First-principles data

With HSE, we obtain for the (01-12) surface of Ba2MgC6O6N6 (space group R-3) (ending in O (out of CO) over Ba, C (out of CO) and N, from the bulk band edges) an electron affinity of 1.4 eV.
With HSE, we obtain for the (010) surface of LaCO (space group C2/m) (ending in LaCO over LaCO, from the bulk band edges) an electron affinity of 1.2 eV.
With HSE, we obtain for the (101) surface of TiO(SO4) (space group Pnma) (ending in O over 2 O and S, from the bulk band edges) an electron affinity of 6.2 eV.
Calculations on the (001) surface of CrCoSi (space group #62) (outermost layer Cr, subsurface Si, from the bulk band edges) with HSE yield an electron affinity of 3.6 eV.
With r2SCAN+U, we obtain for the (011̄2) surface of cerium scandium borate (CeSc₃(BO₃)₄) (space group #155) (outermost layer half a layer of O, subsurface ScB, half a layer of O and O, from the bulk band edges) an electron affinity of 2.5 eV.
Calculations on the (101̄4) surface of CaIn₂HfO₆ (space group #146) (outermost layer O, subsurface 2 O, from the bulk band edges) with r²SCAN yield an electron affinity of 3.9 eV.
Calculations on the (112̄) surface of Ba₆Te₂Se₃S (space group #12) (outermost layer Ba₆Te₂Se₃S, subsurface Ba₆Te₂Se₃S, from the bulk band edges) with r2SCAN+rVV10 yield an electron affinity of 2.5 eV.
With r²SCAN, we obtain for the (001) surface of PbIn2S4 (space group Pnma) (ending in S over PbS, from the bulk band edges) an electron affinity of 4.4 eV.
Calculations on the (010) surface of La₂MgZnSe₅ (space group #36) (outermost layer Se, subsurface Se, from the bulk band edges) with r²SCAN yield an electron affinity of 4.6 eV.
With HSE, we obtain for the (102̄) surface of C₄H₆Mn₂O₆ (space group #14) (outermost layer H, subsurface O, from the bulk band edges) an electron affinity of 1.2 eV.
Calculations on the (010) surface of Cs(NH₃)OH (space group #14) (outermost layer H, subsurface NH, from the bulk band edges) with HSE yield an electron affinity of -0.3 eV.
Experiment gives CdS (wurtzite, P63mc) an electron affinity of 4.73 eV. With HSE, we obtain for the (10-10) surface of CdS (space group P63mc) (ending in CdS over CdS, from the bulk band edges) an electron affinity of 4.8 eV.
With r²SCAN, we obtain for the (112) surface of ordered Zr₀.₇₅Ti₀.₂₅O₂ (space group #121) (outermost layer O, subsurface O and 2 O, from the bulk band edges) an electron affinity of 3.4 eV.
With HSE, we obtain for the (001) surface of SrV₄O₁₀ (space group #2) (outermost layer O, subsurface 2 O, 2 O, O and 4 V, from the bulk band edges) an electron affinity of 4.3 eV.
Calculations on the (100) surface of MnSb₂O₄ (space group #135) (outermost layer SbO₂, subsurface Sb, from the bulk band edges) with r2SCAN+U yield an electron affinity of 3.9 eV.
With r²SCAN, we obtain for the (102) surface of CaSiP2 (space group P41212) (ending in P over 3 Ca (out of Ca3Si), CaSi (out of Ca3Si) and P, from the bulk band edges) an electron affinity of 3.4 eV.